Calculated properties

Compound & Case & Functional & Remark & Result \\
\hline
isolated neutral Mo–Re diatomic system & lowest electronic state found, relative to the separate atoms & scalar-relativistic Hartree-Fock & not checked against measurements; lacks spin-orbit coupling, which matters here & interaction energy (1.1 Å apart) 137.1 eV; interaction energy (1.2 Å apart) 83.67 eV; interaction energy (1.3 Å apart) 51.34 eV; interaction energy (1.4 Å apart) 31.80 eV; interaction energy (1.5 Å apart) 20.25 eV; interaction energy (1.6 Å apart) 13.22 eV \\
isolated neutral P–Pd diatomic system & lowest electronic state found, relative to the separate atoms & scalar-relativistic r²SCAN & not checked against measurements & interaction energy (1.2 Å apart) 35.66 eV; interaction energy (1.3 Å apart) 21.08 eV; interaction energy (1.4 Å apart) 11.93 eV; interaction energy (1.5 Å apart) 6.103 eV; interaction energy (1.6 Å apart) 2.384 eV; interaction energy (1.8 Å apart) -1.359 eV \\
an isolated pair of neutral Sn and Xe atoms & lowest electronic state found, relative to the separate atoms & scalar-relativistic r²SCAN & not checked against measurements & interaction energy (1.4 Å apart) 66.98 eV; interaction energy (1.5 Å apart) 47.34 eV; interaction energy (1.6 Å apart) 33.59 eV; interaction energy (1.8 Å apart) 16.86 eV; interaction energy (2 Å apart) 8.310 eV; interaction energy (2.2 Å apart) 3.958 eV \\
isolated neutral Sr–La diatomic system & lowest electronic state found, relative to the separate atoms & scalar-relativistic MP2 & not checked against measurements & interaction energy (0.9 Å apart) 403.1 eV; interaction energy (1 Å apart) 271.3 eV; interaction energy (1.1 Å apart) 187.1 eV; interaction energy (1.2 Å apart) 129.8 eV; interaction energy (1.3 Å apart) 91.06 eV; interaction energy (1.4 Å apart) 63.80 eV \\
an isolated pair of neutral Ta and Re atoms & lowest electronic state found, relative to the separate atoms & scalar-relativistic PBE0 & not checked against measurements & interaction energy (1 Å apart) 262.8 eV \\
an isolated pair of neutral Rb and Xe atoms & lowest electronic state found, relative to the separate atoms & scalar-relativistic CCSD(T) & not checked against measurements & interaction energy (0.4 Å apart) 5450.6 eV; interaction energy (0.45 Å apart) 3884.1 eV; interaction energy (0.5 Å apart) 2874.1 eV; interaction energy (0.6 Å apart) 1683.2 eV; interaction energy (0.7 Å apart) 1013.3 eV; interaction energy (0.8 Å apart) 620.9 eV \\
isolated neutral Sb–Te diatomic system & lowest electronic state found, relative to the separate atoms & scalar-relativistic PBE0 & not checked against measurements & interaction energy (1.4 Å apart) 58.21 eV; interaction energy (1.5 Å apart) 38.99 eV; interaction energy (1.6 Å apart) 25.69 eV; interaction energy (1.8 Å apart) 9.824 eV; interaction energy (2 Å apart) 2.130 eV; interaction energy (2.2 Å apart) -1.306 eV \\
isolated neutral Si–As diatomic system & lowest electronic state found, relative to the separate atoms & scalar-relativistic MP2 & not checked against measurements & interaction energy (0.2 Å apart) 8780.8 eV; interaction energy (0.25 Å apart) 5492.4 eV; interaction energy (0.3 Å apart) 3573.5 eV; interaction energy (0.35 Å apart) 2413.1 eV; interaction energy (0.4 Å apart) 1696.5 eV; interaction energy (0.45 Å apart) 1237.4 eV \\
isolated neutral Kr–Ir diatomic system & lowest electronic state found, relative to the separate atoms & scalar-relativistic MP2 & not checked against measurements; lacks spin-orbit coupling, which matters here & interaction energy (1.8 Å apart) 5.540 eV; interaction energy (2 Å apart) 1.913 eV; interaction energy (2.2 Å apart) 0.592 eV; interaction energy (2.4 Å apart) 0.392 eV; interaction energy (2.6 Å apart) 0.203 eV \\
isolated neutral Si–Rh diatomic system & lowest electronic state found, relative to the separate atoms & scalar-relativistic r²SCAN & not checked against measurements & interaction energy (1.1 Å apart) 57.52 eV; interaction energy (1.2 Å apart) 33.62 eV; interaction energy (1.3 Å apart) 18.88 eV; interaction energy (1.4 Å apart) 9.681 eV; interaction energy (1.5 Å apart) 3.886 eV; interaction energy (1.6 Å apart) 0.252 eV \\
an isolated pair of neutral S and Cd atoms & lowest electronic state found, relative to the separate atoms & scalar-relativistic Hartree-Fock & not checked against measurements & interaction energy (2 Å apart) 1.181 eV; interaction energy (2.2 Å apart) -0.124 eV \\
isolated neutral He–Hg diatomic system & lowest electronic state found, relative to the separate atoms & scalar-relativistic Hartree-Fock & not checked against measurements & interaction energy (1.4 Å apart) 6.259 eV; interaction energy (1.5 Å apart) 4.574 eV; interaction energy (1.6 Å apart) 3.393 eV; interaction energy (1.8 Å apart) 1.926 eV; interaction energy (2 Å apart) 1.119 eV; interaction energy (2.2 Å apart) 0.656 eV \\